Simulation summary

| Compound | Symmetry | System | Method | Result | experimental value |
|---|---|---|---|---|---|
| triclinic K10SnP4O16 | P1 | gap: G0W0 | the Bethe-Salpeter equation (on r2SCAN's bands, from G0W0's gap) | calculated photon energy of the first bright exciton (counted from G0W0's gap) 5.66 eV | - |
| LiCr2Te4 | C2/m | - | r²SCAN | density 5.79 g/cm³; energy above competing phases 3 meV/atom; cohesive energy 3.11 eV/atom; states at Fermi level 0.31 per eV per atom | - |
| cubic Hf4N3 | I-43m | - | r²SCAN | shear modulus 119 GPa; Young's modulus 304 GPa | - |
| tetragonal Be2SeS | P-4m2 | - | r²SCAN | net magnetic moment 0.00 μB/atom | - |
| RbLaSiO4 | P212121 | temperature: 300 | HSE06 | lattice thermal conductivity in its best direction at 300 K by the Boltzmann equation in HSE06 1.83 W/(m K); mean lattice thermal conductivity with one isotope of each element at 300 K by the Boltzmann equation in HSE06 1.69 W/(m K); share of the heat-carrying phonons' scattering that is by four-phonon collisions at 300 K by the Boltzmann equation in HSE06 7.0 %; free path beyond which half of the heat is carried at 300 K by the Boltzmann equation in HSE06 12.3 nm; lattice thermal conductivity along a at 300 K by the Boltzmann equation in HSE06 1.73 W/(m K); lattice thermal conductivity along b at 300 K by the Boltzmann equation in HSE06 1.83 W/(m K) | - |
| tetragonal ScBaSi | P4/nmm | - | r2SCAN+rVV10 | formation energy -0.58 eV/atom | - |
| CsIn(TeO3)BrCl | P21/c | - | r²SCAN | density 4.54 g/cm³; energy above competing phases 30 meV/atom; cohesive energy 3.61 eV/atom | - |
| calcite LuBO3 | R-3c | - | r²SCAN | bulk modulus 160 GPa | - |
| orthorhombic ReErO5 | C222_1 | - | PBE0 | electronic permittivity 3.10; lowest optical vibration at Γ 27 cm⁻¹; highest vibration at Γ, with the longitudinal shift 1059 cm⁻¹ | - |
| trigonal Pt3Ba6K2 | P-3m1 | spin-orbit: if heavy | the Boltzmann equation for a metal (on r2SCAN's electron-phonon coupling, with PBEsol's spin-orbit correction) | phonon-limited resistivity at 300 K 26.40 μΩ cm; phonon-limited resistivity at 300 K along the best direction in r2SCAN, with any correction for spin-orbit coupling 22.13 μΩ cm; ratio of the highest to the lowest resistivity by direction in r2SCAN, with any correction for spin-orbit coupling 1.94; mean free path of electrons at 300 K in r2SCAN, with any correction for spin-orbit coupling 15.9 nm; Drude lifetime of the electrons at 300 K in r2SCAN, with any correction for spin-orbit coupling 30.1 fs; resistivity at 300 K of a square wire 8 nm wide in r2SCAN, with any correction for spin-orbit coupling 53.9 μΩ cm | - |
| Be | R-3m | spin-orbit: if heavy | linear response in r2SCAN | electron-phonon coupling λ 0.15 | Be (P63/mmc): electron–phonon coupling constant 0.24 (empirical value) |
| monoclinic NiLuO3 | P2_1/c | - | r2SCAN+U | density 9.10 g/cm³; energy above competing phases -5 meV/atom | - |
| TlSr2Sm2Ni2O9 | Fmm2 | - | r2SCAN+DMFT at 600 K, paramagnetic, with an assumed rate for phonons | resistivity at 600 K by DMFT 1316 μΩ cm; Seebeck coefficient at 600 K by DMFT -5 μV/K | - |
| orthorhombic AlY3O6 | Cmc2_1 | - | r²SCAN | share of the positive part of the expansion at 300 K that modes with a negative Grüneisen parameter cancel, by r2SCAN 0.00 %; mean linear thermal expansion at 300 K in the full quasi-harmonic approximation by r2SCAN 8.9 10⁻⁶/K | - |
| rhombohedral InHgO2(0001) surface | R-3m | - | r²SCAN | surface energy 0.30 J/m2 | - |
| monoclinic Te2Se(010) surface | P2/c | - | r²SCAN | surface energy 0.07 J/m2 | - |
| triclinic SnNiGe2O7 | P1 | - | r2SCAN+U | calculated band gap 3.08 eV | - |
| Y2Os3Ge5 | C2/c | - | r²SCAN | bulk modulus 154 GPa | - |
| orthorhombic BiY2Ca7LiS4F16 | Cmcm | - | HSE06 | calculated band gap 1.04 eV | - |
| tetragonal Bi6Sm5(001) surface | P4/nmm | - | r2SCAN+rVV10 | work function 4.24 eV | - |
| orthorhombic TiGeO4 | Cmmm | temperature: 300 | Boltzmann equation in the hybrid HSE06 | mean lattice thermal conductivity in HSE06 at 300 K 18.8 W/(m K); lattice thermal conductivity in its worst direction at 300 K by the Boltzmann equation in HSE06 13.41 W/(m K); ratio of the best direction's lattice thermal conductivity to the worst's at 300 K by the Boltzmann equation in HSE06 2.03; mean width of the phonons, as a share of their frequency, at 300 K by the Boltzmann equation in HSE06 2.43 %; share of the lattice thermal conductivity that is tunnelling between modes at 300 K by the Boltzmann equation in HSE06 2.62 % | - |
| trigonal W4Sn9Se4S19 | P3 | start: HSE06 | G₀W₀@HSE06 | least direct gap by G0W0 from HSE06 1.48 eV; excess of the least direct gap over the band gap by G0W0 from HSE06 0.44 eV | - |
| NiPd4O5 | P42/m | gap: HSE06, wavelength: 450, period: 100, width: 30, height: 150 | Meep, on r2SCAN+U with the gap of HSE06 | wire-grid extinction ratio at 450 nm 16.3 dB; wire-grid transmittance at 450 nm 81 % | - |
| orthorhombic AlAuTe2 | Pna2_1 | - | HSE06 | calculated band gap 1.32 eV | - |